Calculated properties

With r2SCAN+rVV10, we obtain for CdZnTeSe (Cc) a nearest-neighbour Zn–Se distance of 2.46 Å, a nearest-neighbour Zn–Te distance of 2.63 Å and a nearest-neighbour Cd–Se distance of 2.65 Å. Calculations on Sr2RuO5 (Pnma) with r2SCAN meta-GGA yield a nearest-neighbour Ru–O distance of 1.84 Å and a nearest-neighbour Sr–O distance of 2.45 Å. Calculations on Al2Ge2O7 (P21/c) with r2SCAN meta-GGA yield a nearest-neighbour Ge–O distance of 1.71 Å and a nearest-neighbour Al–O distance of 1.75 Å. With r2SCAN+rVV10, we obtain for USbSe (P4/nmm) a minimum Sb–Sb interatomic distance of 2.96 Å and a nearest-neighbour U–Se distance of 3.00 Å. With r2SCAN meta-GGA, we obtain for Sr2CuZn2P3 (P63/mmc) a nearest-neighbour Cu–P distance of 2.36 Å, a nearest-neighbour Zn–P distance of 2.46 Å and a nearest-neighbour Sr–P distance of 3.07 Å. With r2SCAN meta-GGA, we obtain for GaSbO4 (Cmmm) a nearest-neighbour Sb–O distance of 1.96 Å and a nearest-neighbour Ga–O distance of 1.97 Å. With r2SCAN+rVV10, we obtain for SmBr3 (Cmcm) a nearest-neighbour Sm–Br distance of 2.87 Å. Calculations on Rb2LiGaF6 (R-3m) with r2SCAN meta-GGA yield a nearest-neighbour Ga–F distance of 1.89 Å, a nearest-neighbour Li–F distance of 2.02 Å and a nearest-neighbour Rb–F distance of 2.86 Å. With r2SCAN+rVV10, we obtain for Sr5Sn2As6 (Pbam) a nearest-neighbour Sn–As distance of 2.60 Å and a nearest-neighbour Sr–As distance of 3.10 Å. Calculations on permingeatite (Cu3SbSe4) with r2SCAN meta-GGA yield a nearest-neighbour Cu–Se distance of 2.40 Å and a nearest-neighbour Sb–Se distance of 2.61 Å. Calculations on CaAu2F8 (I422) with r2SCAN meta-GGA yield a nearest-neighbour Au–F distance of 1.94 Å and a nearest-neighbour Ca–F distance of 2.37 Å. Calculations on Sr2CoIrO6 (P-1) with r2SCAN+U yield a nearest-neighbour Ir–O distance of 1.93 Å, a nearest-neighbour Co–O distance of 2.05 Å and a nearest-neighbour Sr–O distance of 2.52 Å. Calculations on Ba3GaO4F (I4/mcm) with r2SCAN meta-GGA yield a nearest-neighbour Ga–O distance of 1.87 Å, a nearest-neighbour Ba–O distance of 2.61 Å and a nearest-neighbour Ba–F distance of 2.69 Å. With r2SCAN meta-GGA, we obtain for skutterudite RhAs3 a nearest-neighbour Rh–As distance of 2.45 Å. Calculations on U2AsN2 (P-3m1) with r2SCAN meta-GGA yield a nearest-neighbour U–N distance of 2.28 Å and a nearest-neighbour U–As distance of 2.97 Å. Calculations on CdAl4Sb4S (R3m) with r2SCAN+rVV10 yield a nearest-neighbour Al–S distance of 2.27 Å, a nearest-neighbour Al–Sb distance of 2.65 Å and a nearest-neighbour Cd–S distance of 2.65 Å. With r2SCAN meta-GGA, we obtain for Sc3Hf5N8 (R-3m) a nearest-neighbour Hf–N distance of 2.24 Å and a nearest-neighbour Sc–N distance of 2.27 Å. With r2SCAN meta-GGA, we obtain for andalusite-type Al2GeO5 a nearest-neighbour Ge–O distance of 1.72 Å and a nearest-neighbour Al–O distance of 1.81 Å. With r2SCAN meta-GGA, we obtain for NdBi2O4Cl (P4/mmm) a nearest-neighbour Bi–O distance of 2.24 Å, a nearest-neighbour Nd–O distance of 2.45 Å and a nearest-neighbour Bi–Cl distance of 3.42 Å. Calculations on AgO (P42/mmc) with r2SCAN meta-GGA yield a nearest-neighbour Ag–O distance of 2.13 Å. With r2SCAN+rVV10, we obtain for Cu2Al2Te3S (C2) a nearest-neighbour Cu–S distance of 2.29 Å, a nearest-neighbour Al–S distance of 2.30 Å and a nearest-neighbour Cu–Te distance of 2.56 Å. Calculations on Bi3AsSe3 (P21/m) with r2SCAN+rVV10 yield a nearest-neighbour Bi–Se distance of 2.74 Å and a nearest-neighbour Bi–As distance of 2.87 Å. With r2SCAN+rVV10, we obtain for ZrBr (R-3m) a nearest-neighbour Zr–Br distance of 2.77 Å. With r2SCAN+U, we obtain for cubic CsMnF3 (Pm-3m) a nearest-neighbour Mn–F distance of 2.17 Å and a nearest-neighbour Cs–F distance of 3.06 Å. Calculations on MgCdO2 (Cm) with r2SCAN meta-GGA yield a nearest-neighbour Mg–O distance of 1.96 Å and a nearest-neighbour Cd–O distance of 2.18 Å. Calculations on Cd4OF6 (P42/nmc) with r2SCAN meta-GGA yield a nearest-neighbour Cd–O distance of 2.17 Å and a nearest-neighbour Cd–F distance of 2.24 Å. With r2SCAN+U, we obtain for Li8CoO6 (P63cm) a nearest-neighbour Co–O distance of 1.78 Å and a nearest-neighbour Li–O distance of 1.94 Å. With r2SCAN meta-GGA, we obtain for CaYCuSe2S (Cmcm) a nearest-neighbour Cu–S distance of 2.37 Å, a nearest-neighbour Cu–Se distance of 2.44 Å, a nearest-neighbour Y–S distance of 2.78 Å and a nearest-neighbour Ca–S distance of 2.89 Å. With r2SCAN+U, we obtain for NiGeTeO6 (P-31c) a nearest-neighbour Ge–O distance of 1.89 Å, a nearest-neighbour Te–O distance of 1.93 Å and a nearest-neighbour Ni–O distance of 2.13 Å. Calculations on matlockite-type BaBrF (P4/nmm) with r2SCAN+rVV10 yield a nearest-neighbour Ba–F distance of 2.66 Å and a nearest-neighbour Ba–Br distance of 3.39 Å. With r2SCAN+rVV10, we obtain for In2S3 (Cmc21) a nearest-neighbour In–S distance of 2.41 Å. With r2SCAN+rVV10, we obtain for CdSbS2Br (C2/m) a nearest-neighbour Sb–S distance of 2.49 Å, a nearest-neighbour Cd–S distance of 2.60 Å and a nearest-neighbour Cd–Br distance of 2.75 Å.